r2SCAN predicts that the Mg interstitial (Mg$_{i}$) in cubic ZrN in Fm$\bar{3}$m has a Mg Bader charge of 1.61 e, a local magnetic moment on Mg of 0 μ_B, an Ω$_{rel}$ of 17.2 Å3, a shortest Mg-N interatomic distance of 1.97 Å and a shortest Mg-Zr interatomic distance of 2.38 Å.

r2SCAN gives Mg on Zr's site next to Ti on Zr's site in monoclinic ZrO2 in P21/c (charge -2, atom: Mg with 7 O at 2.08 to 2.53 Å, part of the defect) a ground-state partial charge on magnesium from Bader analysis of 1.71 e.